DFT results

Formula & Space group & Case & Method & Density of states within about 0.2 eV of the Fermi level [states/eV per atom] \\
\hline
MoVS3Se & Pm & atomically thin sheet, 2L & BEEF-vdW & 0.588 \\